Simulation summary

| Crystal | Space group | System | Method | Result |
|---|---|---|---|---|
| BaGa2As2 | P21/c | - | HSE06 with spin-orbit coupling | calculated band gap 1.66 eV |
| Ga3VO7 | R3m | - | HSE06 | calculated band gap 5.16 eV |
| CoGe8Ni3 | Pm-3m | (111)-oriented surface, spin-restricted | RPBE | surface energy 0.57 J/m² |
| KWN2 | I-42d | - | HSE06 | calculated band gap 0.00 eV |
| Ni3SmZn9 | C2/m | (010)-oriented surface, spin-restricted | r2SCAN | surface energy 1.42 J/m² |
| C2NZr6 | P4_2/mnm | - | r2SCAN | elongation of the equilibrium shape 1.18; flatness of the equilibrium shape 1; share of the equilibrium shape on its main form of face 44 %; mean surface energy of the equilibrium shape 2.095 J/m²; formation energy of a 5 nm particle -0.642 eV per atom; sphericity of the equilibrium shape 0.96 |
| Eu2Pr | I4/mmm | (103)-oriented surface | r2SCAN | surface energy 0.61 J/m² |
| Sc4C2As | R-3m | - | r2SCAN | shear modulus 41 GPa; Young's modulus 106 GPa |
| As27Ga26Pd | F-43m | - | r2SCAN | energy of formation -0.42 eV per atom |
| O4SnTi | Cmmm | - | r2SCAN+U | volume 11.3 Å³ per atom |
| Mg2AlO2(BO3) | Pbam | no spin | r2SCAN | energy of formation -2.99 eV per atom |
| Ba4Zr3O10 | I4/mmm | (001) surface | r2SCAN | ionization potential 4.07 eV |